Simulation summary

With PBEsol, we obtain for a (100)-oriented surface of Ba1 Ni3 P2 in C2/m, #12 (19.8 Å film) an electronic DOS in a window of about ±0.2 eV centered on the Fermi energy of 0.700 states/eV per atom.
With WC, we obtain for a substitutional tungsten impurity at the palladium site (W_Pd) in A15 V3Pd (1 in 8) (remark: doubtful: it includes the strain energy of another functional's geometry) a ΔE_sub of 0.17 eV.
With PBEsol, we obtain for a (11-20)-oriented surface of Hf2 N3 Nb1 Zr1 in R3m, #160 (7.9 Å film) a work function Φ of 3.42 eV.
With PET-OMat-S (machine-learned potential), we obtain for neutral silicon on the tantalum site (Si_Ta) in Si8 Ta2 Ti1 Zr1 in Amm2, #38 (36-atom cell, from the pure elements) a defect formation energy of 3.04 eV.
With HISS, we obtain for a (11-20)-oriented surface of Co1 Fe2 Ni1 in R3m, #160 (3.7 Å film) (remark: doubtful: it includes the strain energy of another functional's geometry) a surface formation energy of 1.59 J/m2.
With LDA, we obtain for Ba1 S1 Sr2 Te2 in C2/c, #15 (remark: doubtful: it includes the strain energy of another functional's geometry) a ΔHf of -1.88 eV atom⁻¹.
Calculations on Cu8 Ti1 in I4/mmm, #139 with r2SCAN+D3(BJ)-ATM yield a ΔHf of 0.02 eV atom⁻¹.
With HSE06, we obtain for the (10-10) surface of Rb2NaIrBr6 in P-3m1 (6.4 Å film) an ionisation energy of 5.82 eV.